Calculated properties

| compound | case | functional | remark | 0 K thermochemical threshold energy [eV] |
|---|---|---|---|---|
| gas-phase dissociative electron attachment e⁻ + TiH(vinyl)3 → Ti(vinyl)3 + H⁻ | - | r2SCAN-D4//ωB97X-D3(BJ) | not checked against measurements | 1.85 |
| gas-phase ion-pair formation e⁻ + Co(CO)2(NO)(py) → Co(CO)(NO)(py)⁻ + CO⁺ + e⁻ | py: pyridine | PBE0-D3(BJ)//ωB97X-D3(BJ) | not checked against measurements; the double hybrid and the other functionals disagree | 14.18 |
| gas-phase dissociative electron attachment e⁻ + PtHMe(cod) → PtH(cod)⁻ (rearranged) + CH3 | cod: 1,5-cyclooctadiene | PBE0-D3(BJ)//ωB97X-D3(BJ) | not checked against measurements | 1.98 |
| gas-phase dissociative electron attachment e⁻ + Rh(iPr-amd)(C2H4) → Rh(C2H4) + iPr-amd⁻ | iPr-amd: N,N'-diisopropylacetamidinato | r2SCAN-D4//ωB97X-D3(BJ) | not checked against measurements | 1.46 |